Calculated properties

When PtTaCl6 (C2/m) is calculated with BEEF-vdW, the electronic DOS in a window of about ±0.2 eV centered on the Fermi energy is 0.402 states/eV per atom.
We ran PBEsol on La4RhLi2In (R-3m) and found that its electronic DOS in a window of about ±0.2 eV centered on the Fermi energy is 0.919 states/eV per atom.
When CoSc2O (R-3m) (-3% uniaxial strain along [0001]) is calculated with AM05, the electronic DOS in a window of about ±0.2 eV centered on the Fermi energy is 0.670 states/eV per atom and the ⟨v_F⟩ is 3.246 10⁵ m/s.
We ran PBEsol on Ir7In (Fm-3m) (remark: doubtful) and found that its electronic DOS in a window of about ±0.2 eV centered on the Fermi energy is 0.770 states/eV per atom.
We ran PBEsol on MnFePtNi5 (Amm2) (+3% uniaxial strain along [100], other dimensions held) and found that its electronic DOS in a window of about ±0.2 eV centered on the Fermi energy is 0.741 states/eV per atom, its spin polarization near the Fermi level is -34.02 %, its largest atomic spin magnetic moment is 3.348 μ_B, its energy relative to the unstrained structure is 9.078 meV per atom and its uniaxial tensile stress (negative in compression) is 8.349 GPa.
When Co3IrN (Pm-3m) is calculated with optB88-vdW, the electronic DOS in a window of about ±0.2 eV centered on the Fermi energy is 1.386 states/eV per atom, the spin polarization near the Fermi level is -44.74 % and the largest atomic spin magnetic moment is 1.292 μ_B.
When B8 aluminium arsenide (+1% biaxial strain in the (0001) plane) is calculated with AM05, the electronic DOS in a window of about ±0.2 eV centered on the Fermi energy is 0.187 states/eV per atom, the ⟨v_F⟩ is 7.197 10⁵ m/s, the energy relative to the unstrained structure is 1.218 meV per atom and the avg. in-plane stress (+ = tension) is 1.356 GPa.
We ran r2SCAN on Mo2Co3Al (Cmmm) (at 6 GPa) and found that its electronic DOS in a window of about ±0.2 eV centered on the Fermi energy is 0.674 states/eV per atom.
We ran vdW-DF3-opt2 on dicopper telluride (P4/nmm) and found that its electronic DOS in a window of about ±0.2 eV centered on the Fermi energy is 0.280 states/eV per atom and its relative energy E_rel (reference: C2/m structure) is 77.30 meV per atom.
When Sn2Te3 (R-3m) is calculated with HSE06, the electronic DOS in a window of about ±0.2 eV centered on the Fermi energy is 0.272 states/eV per atom.
When NiCo3Ge3Si (R3) (-2.4% biaxial strain in the (10-10) plane) is calculated with PBEsol, the electronic DOS in a window of about ±0.2 eV centered on the Fermi energy is 0.415 states/eV per atom, the energy relative to the unstrained structure is 14.99 meV per atom and the avg. in-plane stress (+ = tension) is -8.837 GPa.
We ran HSE12s on TaWNbC3 (P3m1) and found that its electronic DOS in a window of about ±0.2 eV centered on the Fermi energy is 0.322 states/eV per atom.